First-principles data

CaPd2SiP [I4mm] by r2SCAN -> DOS within ~0.4 eV of EF 0.407 states/eV per atom
Fe7Ni2 [P-3m1], Cu_Ni center, 1 in every 8 substituted by PBEsol -> DOS within ~0.4 eV of EF 1.091 states/eV per atom, spin polarisation in the vicinity of the Fermi level -41.63 %, net spin magnetization integrated over the cell 76.06 μB, largest on-site spin moment 2.680 μB
SrCu2O3 [Cmmm] by r2SCAN+D3(BJ) -> DOS within ~0.4 eV of EF 0.298 states/eV per atom
SrPt6Ga4 [P-6m2] by HISS -> DOS within ~0.4 eV of EF 0.281 states/eV per atom
La2FeIr3P4 [P-4m2], Mn substituting for Fe, 1 in 4 by HSE06 (remark: doubtful: the cell isn't fully relaxed) -> DOS within ~0.4 eV of EF 0.309 states/eV per atom, spin polarisation in the vicinity of the Fermi level 4.79 %, net spin magnetization integrated over the cell 13.11 μB, largest on-site spin moment 4.026 μB
SrLa3Al8 [P3m1], Zn_Al center (site 1 of 4), 1 in every 24 substituted by SCAN+rVV10 -> DOS within ~0.4 eV of EF 0.568 states/eV per atom
PtAl4Si [P4/mmm], Bi_Si center, 1 in every 4 substituted by LAK -> DOS within ~0.4 eV of EF 0.259 states/eV per atom
PdZn3 [I4/mmm], neutral Zn_Pd center, 36-site supercell by r2SCAN -> DOS within ~0.4 eV of EF 0.194 states/eV per atom
Pd5CuSn2 [Pbam], neutral V_Pd center (site 3 of 3), 32-site supercell by HSE06 -> DOS within ~0.4 eV of EF 0.305 states/eV per atom
gamma-iron, Pt_Fe center, 1 in every 27 substituted by PBEsol (remark: doubtful) -> DOS within ~0.4 eV of EF 1.445 states/eV per atom, spin polarisation in the vicinity of the Fermi level -1.67 %, net spin magnetization integrated over the cell 5.348 μB, largest on-site spin moment 1.417 μB
La3Y5S8 [R-3m] by OFR2 -> DOS within ~0.4 eV of EF 0.509 states/eV per atom
YbCuPbSe3 [Cmcm], Ag_Cu center, 1 in every 6 substituted by SOGGA -> DOS within ~0.4 eV of EF 0.651 states/eV per atom
full-Heusler Co2FeAl, Ir_Co center, 1 in every 16 substituted by TM -> DOS within ~0.4 eV of EF 0.291 states/eV per atom, spin polarisation in the vicinity of the Fermi level 42.01 %, net spin magnetization integrated over the cell 40 μB, largest on-site spin moment 2.790 μB
Nb3S4 [P63/m] by GFN1-xTB (tight binding) -> DOS within ~0.4 eV of EF 0.950 states/eV per atom
MnFeIrAl [R3m] by r2SCAN -> DOS within ~0.4 eV of EF 0.612 states/eV per atom, largest on-site spin moment 3.662 μB
Hf6PdGa2 [P-62m], neutral Ar_i center, 27-site supercell by r2SCAN -> DOS within ~0.4 eV of EF 0.693 states/eV per atom
Ga2B5N6P [R3m], C_N center (site 1 of 6), dopant: C, 16.7% by MS-PBEl -> DOS within ~0.4 eV of EF 0.115 states/eV per atom
HfSe3 [P21/m] by r2SCAN+D3(BJ) -> DOS within ~0.4 eV of EF 0.084 states/eV per atom
Mg2LaPt2 [P4/mmm], neutral La_Mg center, 30-site supercell by HSE12s -> DOS within ~0.4 eV of EF 0.485 states/eV per atom
TaWSSe3 [P-3m1] by HSEsol -> DOS within ~0.4 eV of EF 0.276 states/eV per atom
zirconium disilicide (ZrSi2) [C2/c], Co_Si center (next to 2 Si and 6 Zr), 1 in every 20 substituted by HISS -> DOS within ~0.4 eV of EF 0.172 states/eV per atom, spin polarisation in the vicinity of the Fermi level 0.31 %, net spin magnetization integrated over the cell 1.919 μB, largest on-site spin moment 1.871 μB
Mn2Au9Ag [P4/mmm], neutral V_Mn center, 24-site supercell by r2SCAN (remark: not the ground state) -> DOS within ~0.4 eV of EF 0.339 states/eV per atom, spin polarisation in the vicinity of the Fermi level -13.92 %, net spin magnetization integrated over the cell 14.29 μB, largest on-site spin moment 4.527 μB
Sc3CoIn [P63/mmc] by PBEsol -> DOS within ~0.4 eV of EF 0.854 states/eV per atom
Sc3ZnAl3Si2 [P-62m] by r2SCAN -> DOS within ~0.4 eV of EF 0.446 states/eV per atom
Ru5CoAl6 [P4/mmm], neutral Co_Ru center (site 2 of 3), 24-site supercell by TM -> DOS within ~0.4 eV of EF 0.691 states/eV per atom
Nb6NiCu [I4/mmm], neutral V_Nb center (next to 2 Cu, 10 Nb and 2 Ni), 32-site supercell by PBEsol -> DOS within ~0.4 eV of EF 0.975 states/eV per atom
Mn2Ge [P63/mmc] by HSE06 -> DOS within ~0.4 eV of EF 0.330 states/eV per atom, spin polarisation in the vicinity of the Fermi level -27.94 %, largest on-site spin moment 3.515 μB
La2Fe2GeSi [P4mm], neutral V_Fe center, 24-site supercell by SCAN -> DOS within ~0.4 eV of EF 0.811 states/eV per atom
La3Rh9B2Ge [P-3m1], neutral V_La center (site 2 of 2), 30-site supercell by r2SCAN -> DOS within ~0.4 eV of EF 0.704 states/eV per atom
V5P3N [P63/mcm], neutral Vac_V center (8-fold site), 36-site supercell by LDA -> DOS within ~0.4 eV of EF 0.799 states/eV per atom
Ta2MoVS8 [Pmm2] by BEEF-vdW -> DOS within ~0.4 eV of EF 0.421 states/eV per atom, spin polarisation in the vicinity of the Fermi level -12.82 %, largest on-site spin moment 1.162 μB
Nb2VSi2 [P4/mbm] by r2SCAN -> DOS within ~0.4 eV of EF 0.613 states/eV per atom